Calculated properties

Task: estimate the r2SCAN result for NaGeNbO5 (C2/c, no. 15).
Answer: density 4.34 g/cm³, energy above competing phases -4 meV/atom and cohesive energy 5.60 eV/atom

Task: estimate the r2SCAN+D4 result for ZrNbI5 (P1).
Answer: volume 34.6 Å³/atom